Relaxed structures from a DFT study of the aqueous equilibrium [TiO(H2O)5]²⁺ + C6H6O ⇌ [Ti(C6H5O)(OH)(H2O)4]²⁺ + H2O; ligand, in any protonation state: phenolate

They can include metastable forms and fragments. Learned potentials proposed many of the starting structures.

A dissolved species (6 C, 14 H, 6 O and 1 Ti atoms, charge +2, singlet), relaxed in B3LYP-D4 in a continuum of water:
27
pbc="F F F"
Ti -0.701 -1.503 -0.346
O -0.648 0.133 0.308
C -0.149 1.349 0.625
C 1.161 1.46 1.117
C 1.658 2.724 1.441
C 0.86 3.863 1.278
C -0.446 3.737 0.789
C -0.96 2.481 0.461
H 1.766 0.56 1.243
H 2.677 2.818 1.825
H 1.256 4.849 1.532
H -1.072 4.623 0.661
H -1.976 2.362 0.078
O 0.381 -2.428 1.168
O -1.493 -0.953 -2.183
O 1.195 -1.146 -1.222
O -0.379 -3.378 -1.338
O -2.261 -2.105 0.29
H -0.895 -0.623 -2.877
H 1.282 -2.109 1.351
H -0.182 -3.383 -2.29
H -2.146 -1.531 -2.617
H 1.757 -0.396 -0.964
H 1.772 -1.838 -1.585
H -0.06 -2.551 2.027
H -2.62 -2.999 0.155
H 0.225 -4.019 -0.926

A dissolved species (6 C, 14 H, 6 O and 1 Ti atoms, charge +2, singlet), relaxed in B3LYP-D4 in a continuum of water:
27
pbc="F F F"
Ti 0.491 1.512 -1.58
O -1.163 0.112 -0.31
C -0.789 -0.783 0.674
C -1.09 -0.549 2.018
C -0.657 -1.464 2.982
C 0.08 -2.594 2.61
C 0.373 -2.814 1.26
C -0.065 -1.914 0.283
H -1.658 0.342 2.298
H -0.894 -1.285 4.033
H 0.421 -3.301 3.369
H 0.942 -3.697 0.958
H 0.142 -2.087 -0.776
O 1.466 2.501 -2.39
O -1.28 2.418 -2.136
O 1.974 0.285 -0.789
O 0.141 0.036 -2.978
O 0.439 2.514 0.232
H -1.828 0.731 0.038
H -2.157 2.207 -1.773
H -1.305 3.33 -2.471
H 2.812 0.682 -0.494
H 1.757 -0.433 -0.165
H -0.253 -0.814 -2.712
H 0.778 -0.145 -3.691
H 0.199 2.044 1.051
H 1.125 3.165 0.458

A dissolved species (6 C, 14 H, 6 O and 1 Ti atoms, charge +2, singlet), relaxed in B3LYP-D4 in a continuum of water:
27
pbc="F F F"
Ti -0.674 -1.494 -0.296
O -0.66 0.132 0.388
C -0.181 1.362 0.684
C 1.111 1.499 1.215
C 1.588 2.776 1.517
C 0.789 3.903 1.293
C -0.499 3.751 0.764
C -0.994 2.482 0.458
H 1.718 0.608 1.386
H 2.593 2.889 1.931
H 1.169 4.899 1.531
H -1.127 4.629 0.589
H -1.996 2.344 0.046
O 0.438 -2.376 1.211
O -1.508 -0.944 -2.113
O 1.186 -1.03 -1.206
O -0.284 -3.336 -1.327
O -2.218 -2.148 0.325
H -0.927 -0.66 -2.841
H 0.161 -3.231 1.584
H 0.443 -3.903 -1.016
H -2.221 -1.481 -2.501
H 1.719 -0.25 -0.977
H 1.766 -1.669 -1.651
H 1.41 -2.384 1.154
H -2.569 -3.039 0.15
H -0.231 -3.326 -2.298

A dissolved species (6 C, 14 H, 6 O and 1 Ti atoms, charge +2, singlet), relaxed in B3LYP-D4 in a continuum of water:
27
pbc="F F F"
Ti 0.596 1.503 -1.555
O -1.081 0.176 -0.255
C -0.765 -0.776 0.695
C -1.096 -0.592 2.041
C -0.734 -1.57 2.971
C -0.039 -2.715 2.565
C 0.286 -2.883 1.214
C -0.078 -1.918 0.27
H -1.633 0.31 2.348
H -0.994 -1.43 4.023
H 0.245 -3.475 3.297
H 0.822 -3.777 0.885
H 0.156 -2.045 -0.788
O 1.58 2.458 -2.396
O -1.179 2.287 -2.277
O 2.054 0.396 -0.575
O 0.374 -0.098 -2.835
O 0.401 2.662 0.154
H -1.713 0.818 0.11
H -2.055 2.076 -1.911
H -1.218 3.189 -2.639
H 2.877 0.826 -0.283
H 1.823 -0.278 0.091
H -0.358 -0.729 -2.716
H 0.541 -0.012 -3.79
H 0.132 2.251 0.994
H 1.059 3.348 0.362

A dissolved species with 12 outer waters (6 C, 38 H, 18 O and 1 Ti atoms, charge +2, singlet), relaxed in B3LYP-D4 in a continuum of water:
63
pbc="F F F"
Ti -0.512 0.131 1.085
O -0.456 1.806 1.718
C 0.1 3.028 1.852
C 1.213 3.202 2.689
C 1.794 4.468 2.799
C 1.273 5.554 2.084
C 0.156 5.37 1.26
C -0.436 4.111 1.139
H 1.612 2.345 3.234
H 2.663 4.605 3.447
H 1.734 6.541 2.173
H -0.258 6.214 0.702
H -1.302 3.95 0.494
O 0.466 -0.679 2.703
O -1.176 0.68 -0.732
O 1.483 0.513 0.286
O -0.119 -1.76 0.232
O -2.119 -0.442 1.652
H -0.706 1.382 -1.282
H 1.44 -0.479 2.785
H -0.14 -1.833 -0.77
H -1.724 0.103 -1.353
H 1.722 1.431 0.008
H 1.82 -0.084 -0.434
H 0.348 -1.658 2.882
H -2.444 -1.36 1.492
H 0.744 -2.191 0.499
O -0.03 2.559 -2.148
H 0.819 2.78 -1.699
H 0.221 2.252 -3.033
O 2.387 -1.18 -1.612
H 1.581 -1.482 -2.093
H 3.019 -0.884 -2.283
O 0.165 -3.281 3.086
H 0.717 -3.699 2.404
H 0.518 -3.612 3.928
O -2.472 -0.763 -2.463
H -2.977 -0.239 -3.13
H -3.071 -1.481 -2.131
O 2.278 -2.845 0.62
H 2.588 -2.347 -0.168
H 2.737 -2.437 1.37
O -0.085 -2.072 -2.402
H -0.33 -3.028 -2.453
H -0.905 -1.575 -2.632
O 2.247 2.964 -0.654
H 3.122 2.973 -1.072
H 2.241 3.719 -0.044
O -3.956 -2.805 -1.45
H -3.85 -3.598 -1.997
H -3.467 -3.001 -0.616
O -3.871 0.72 -4.302
H -3.451 0.753 -5.176
H -3.958 1.651 -4.039
O -0.913 -4.689 -2.338
H -0.238 -5.369 -2.49
H -1.222 -4.851 -1.432
O -2.494 -3.057 0.862
H -1.549 -2.888 0.652
H -2.503 -3.799 1.486
O 3.029 0.049 2.595
H 3.7 -0.649 2.539
H 2.795 0.263 1.668

A dissolved species with 12 outer waters (6 C, 38 H, 18 O and 1 Ti atoms, charge +2, singlet), relaxed in B3LYP-D4 in a continuum of water:
63
pbc="F F F"
Ti -1.094 0.13 0.542
O -1.416 1.737 1.323
C -0.844 2.923 1.631
C -0.4 3.156 2.942
C 0.228 4.365 3.25
C 0.413 5.341 2.262
C -0.043 5.104 0.96
C -0.672 3.899 0.637
H -0.544 2.383 3.7
H 0.578 4.545 4.27
H 0.908 6.284 2.508
H 0.094 5.863 0.185
H -1.025 3.697 -0.376
O 0.079 -0.536 2.087
O -1.926 0.609 -1.275
O 0.7 1.054 -0.199
O -0.295 -1.451 -0.529
O -2.499 -0.836 1.046
H -1.317 1 -1.959
H 1.076 -0.496 1.999
H 0.147 -1.328 -1.416
H -2.438 -0.131 -1.719
H 1.197 1.701 0.364
H 1.409 0.428 -0.506
H -0.153 -1.419 2.48
H -2.789 -1.718 0.675
H 0.121 -2.238 -0.083
O 0.817 -1.17 -2.935
H 0.521 -0.268 -3.174
H 0.172 -1.795 -3.342
O -3.2 -1.437 -2.367
H -4.041 -1.259 -2.815
H -3.411 -2.034 -1.605
O -3.286 -3.066 -0.184
H -2.587 -3.708 -0.496
H -4.037 -3.595 0.123
O -0.508 -2.978 3.049
H -1.455 -3.181 3.109
H -0.136 -3.212 3.914
O 2.562 2.365 1.234
H 2.746 1.523 1.704
H 2.37 3.027 1.915
O 2.707 -0.378 1.783
H 3.276 -0.966 2.304
H 2.861 -0.604 0.839
O -0.007 1.532 -2.89
H 0.506 1.772 -2.094
H -0.052 2.328 -3.442
O 0.617 -3.666 0.628
H 1.572 -3.825 0.683
H 0.299 -3.56 1.554
O -1.185 -2.96 -3.496
H -1.967 -2.417 -3.234
H -1.41 -3.349 -4.355
O 4.031 1.991 -1.155
H 3.733 2.588 -1.858
H 3.562 2.294 -0.348
O 2.798 -0.461 -0.988
H 3.31 0.337 -1.261
H 2.39 -0.844 -1.788
O -1.322 -4.606 -1.188
H -1.177 -4.102 -2.019
H -0.563 -4.379 -0.61
